Calculated properties

## Pb₅SSe₄ (space group I4/m, No. 87)
PBEsol results
lowest optical phonon at the zone centre (negative if imaginary): 22.01 cm⁻¹

## MnFeB₈ (space group P2/m, No. 10)
HSE06 results
energy of mixing from MnB4 and FeB4 in the Pnnm structure: -4.628 meV/atom
Poisson's ratio (Hill average): 0.161
longitudinal speed of sound in a polycrystal: 11.68 km/s
transverse speed of sound in a polycrystal: 7.421 km/s
elastic Debye temperature: 1266 K

## RhPt4 (space group I4/m), (110) surface, 8.7 Å film
LDA results
density of states within about 0.2 eV of the Fermi level: 1.818 states/eV per atom

## barium molybdate(VI) (BaMoO₄) (space group I4₁/amd, No. 141), vanadium atom occupying a molybdenum lattice site, sublattice concentration 1/8
r2SCAN results
net spin moment of the cell: 1 μB
largest spin moment on one atom: 0.252 μB

## NbRhP (space group Pnma, No. 62)
PBEsol results
elastic Debye temperature: 454.8 K

## Sc₄Ge₂O (space group I4/mmm, No. 139), Sn_{Ge}, sublattice concentration 1/10
r2SCAN+SOC results
density of states within about 0.4 eV of the Fermi level: 0.749 states/eV per atom

## ZrTi₂GeO₈ (space group Cmm2, No. 35)
HSE06 results
computed smallest direct gap: 3.318 eV

## Mn₂TiS₄ (space group C2/m, No. 12), (010) surface, thickness t = 8.2 Å
PBEsol results
mean distance to the nearest neighbour: 2.277 Å
distance between the film's outermost nuclei: 7.492 Å
shortest distance between two atoms: 2.215 Å

## WMo₃SSe₇ (space group Pm, No. 6), Sb_{Mo} (site 1 of 3), sublattice concentration 1/12
DD-PBE0 results
computed widest gap near the Fermi level: 0.286 eV

## TiRh₂ (space group Cmmm, No. 65), (100) surface, thickness t = 7.6 Å
r2SCAN+SOC results
remark: doubtful: it includes the strain energy of another functional's geometry
surface energy: 2.57 J/m²

## K₂AgAuS₂ (space group C2/m, No. 12)
HISS results
computed smallest direct gap: 3.749 eV

## HfInSe₂ (space group R3m, No. 160), Vac_{Se}⁰ (site 1 of 2), supercell size: 28 atoms, reference: pure elements
r2SCAN results
formation energy: 3.65 eV

## NaAuS₂O₈ (space group P2₁/c, No. 14), Vac_{O}⁰ (site 2 of 4), supercell size: 48 atoms, reference: pure elements
SevenNet-0 (machine-learned potential) results
formation energy: 1.57 eV

## HfZrTiVTe8 (space group Cm)
r2SCAN+D3(BJ) results
formation energy: -0.81 eV per atom

## Pb₄MgSe₃S₂ (space group P1, No. 1)
PET-MAD-S 1.6 (machine-learned potential) results
shear modulus (Hill average): 23.28 GPa
Young's modulus (Hill average): 59.41 GPa
highest zone-centre vibration of the computed cell: 227.5 cm⁻¹
energy of mixing from Pb4MgS5 and Pb4MgSe5 in the I4 structure: 1.772 meV/atom
Poisson's ratio (Hill average): 0.276
longitudinal speed of sound in a polycrystal: 3.259 km/s

## Cu₄Zr₂Te₅S (space group Cm, No. 8)
PET-OMAD-S (machine-learned potential) results
transverse speed of sound in a polycrystal: 1.895 km/s
elastic Debye temperature: 219.9 K

## Ta2O5 (space group Cmmm), Pd substituting for Ta, 8.33% Pd
PBEsol+SOC results
net spin moment of the cell: 0.992 μB
largest spin moment on one atom: 0.249 μB
largest orbital moment on one atom, in size: 0.009 μB

## VAu₃ (space group Pmmn, No. 59), Nb_{V}, sublattice concentration 1/8
PBEsol results
substitution energy: -0.38 eV

## TaCrGaC (space group P6̄m2, No. 187), Vac_{Cr}⁰, calculated in a cell of 32 atoms
PBEsol+DMFT results
largest lasting moment of a d shell in the paramagnet: 0.753 μB
largest instantaneous moment of a d shell: 2.102 μB

## CoSnF6 (space group R-3), (10-10) surface, 4.5 Å film
HSE06 results
net magnetic moment: 0.38 μB per atom

## beta-plumbic oxide (space group P4₂/mnm, No. 136), (100) surface, thickness t = 7.5 Å
N12 results
surface energy: 0.73 J/m²

## FeCo₃Ga₂ (space group P4/mmm, No. 123), (101) surface, thickness t = 8.1 Å
HSE06 results
computed band gap: 0.00 eV

## Au8Cu3 (space group C2/m)
PBEsol results
density of states within about 0.4 eV of the Fermi level: 0.294 states/eV per atom

## Pb₆Te₃Se₂S (space group Pmm2, No. 25)
HISS results
volume: 31.5 Å³ per atom

## Sc₃Hf₅N₈ (space group R3̄m, No. 166), Vac_{Hf}⁰ (site 2 of 3), calculated in a cell of 32 atoms
HISS results
density of states within about 0.4 eV of the Fermi level: 0.163 states/eV per atom

## SrZn₃ (space group Pmmn, No. 59), (100) surface, thickness t = 10.7 Å
HSE06 results
computed band gap: 0.00 eV

## CaLaAuGe (space group F4̄3m, No. 216)
HSE03 results
density of states within about 0.4 eV of the Fermi level: 0.248 states/eV per atom

## PbTi₃O₇ (space group P2₁/m, No. 11), Li_{Pb}, sublattice concentration 1/4
HSE06 results
remark: doubtful: a hybrid seldom loses a moment, so this one has probably kept a false state from its start
computed widest gap near the Fermi level: 2.591 eV
computed gap between filled and empty levels: 0.000 eV
net spin moment of the cell: 0.000 μB
largest spin moment on one atom: 0.000 μB

## ilmenite-type zinc tin trioxide, As_{Sn}, sublattice concentration 1/8
LDA results
remark: doubtful: it includes the strain energy of another functional's geometry
substitution energy: 2.27 eV

## BaCaPb (space group P4/nmm, No. 129), (100) surface, thickness t = 10.5 Å
r2SCAN+rVV10 results
ionization potential: 2.72 eV

## CaGa₄O₇ (space group C2/c, No. 15), P_{O} (site 1 of 4), sublattice concentration 1/14
LDA results
computed gap between filled and empty levels: 0.000 eV

## HfTi₇N₈ (space group Cmmm, No. 65), Nᵢ⁰, supercell size: 32 atoms, reference: pure elements
HSE06 results
remark: doubtful: it includes the strain energy of another functional's geometry
formation energy: 3.57 eV